Simulation summary

compound  space group  system  functional  remark  result
AlNi7  No. 10  -  BEEF-vdW  -  atomic volume 11.3 Å3/atom
ZrTiTa2N4  No. 25  -2% isotropic strain within the (001) plane  PET-OMAD-S (machine-learned potential)  -  strain energy 14.98 meV atom⁻¹; direction-averaged in-plane stress σip (positive for tension) -11.67 GPa
TiMoN  No. 109  +1% strain applied along the [110] axis  r²SCAN  -  mean transverse strain ε_trans -0.349 %
Cs3KRb2O6  Imm2  +2.4% biaxial strain in the (001) plane  HSE  -  distance from rubidium to the furthest atom in its first coordination sphere 3.171 Å; lattice strain Δd/d0 of the (001) planes -1.203 %
MnCu14Al  No. 123  -  HSE  -  density of states N(E) averaged over approximately EF ± 0.4 eV 0.231 states/eV per atom; spin polarization near the Fermi level -2.35 %; maximum atom-resolved spin moment 4.394 Bohr magnetons
Re2Sn2S7Se  No. 156  -  TM  doubtful: it includes the strain energy of another functional's geometry  formation energy per atom -0.29 eV/atom
Zn3STe2  No. 156  -0.5% strain applied along the [1-100] axis  GGA-PBEsol  -  atomic volume 24.9 Å3/atom
RbLiZnS2  No. 119  -  GGA-PBEsol  -  bulk modulus 33 GPa